Calculated properties

Calculations on S incorporated on the F sublattice (S<sub>F</sub>) in monoclinic TmMoO<sub>4</sub>F (C2/m) (at the allowed chemical potentials that minimize its formation energy) with r²SCAN with HSE06 band edges (remark: further charges may be stable) yield a defect formation enthalpy with the Fermi energy at midgap of 1.47 eV. Calculations on Nb on Mg's site in Mg4Nb2O9 (P-3c1) (site 4d at 1/3 2/3 0.31) with hybrid DFT (HSE06) yield a (+3/+2) CTL above the VBM of 3.18 eV, a (+3/+2) CTL below the CBM of 2.09 eV, a (+2/+1) CTL above the VBM of 3.48 eV, a (+2/+1) CTL below the CBM of 1.79 eV, a (+1/0) CTL above the VBM of 4.19 eV and a (+1/0) CTL below the CBM of 1.08 eV. With r²SCAN with HSE06 band edges, we obtain for a Mg vacancy defect (v<sub>Mg</sub>) in high-temperature clinoenstatite (MgSiO<sub>3</sub>) (C2/c) (4e site, x = 0, y = 0.74, z = 0.25, in the growth limit that most favours the defect) a defect formation enthalpy with the Fermi energy at midgap of 1.20 eV. With DFT (r2SCAN), we obtain for Ruddlesden–Popper Ba<sub>3</sub>Sn<sub>2</sub>O<sub>7</sub> (0 0 1) (O-terminated, with Ba beneath) a surface energy σ of 0.54 J/m2. With DFT (r2SCAN), we obtain for orthorhombic Gd<sub>2</sub>Ti<sub>2</sub>O<sub>7</sub> (0 1 0) (Cmc2<sub>1</sub>) (O-terminated, with Gd beneath, from the bulk band edges) a VBM depth below vacuum of 6.82 eV. With r²SCAN with HSE06 band edges, we obtain for Al incorporated on the Zn sublattice (Al<sub>Zn</sub>) in orthorhombic ordered Mg<sub>0.25</sub>Zn<sub>0.75</sub>O (Pmn2<sub>1</sub>) (2a site at x = 0, y = 0.83, z = 0.5, growth conditions giving the lowest defect formation energy) a defect formation energy at the valence band maximum (q = +1) of -2.59 eV and a defect formation energy at the valence band maximum (q = 0) of 0.56 eV. With DFT (r2SCAN), we obtain for the (10-14) surface of NaYbS2 (R-3m) (ending in S over NaYb) a surface energy σ of 0.50 J/m2. Calculations on the (11-20) surface of MgS (R3m) (ending in MgS over MgS) with DFT (r2SCAN) yield a surface energy σ of 0.65 J/m2.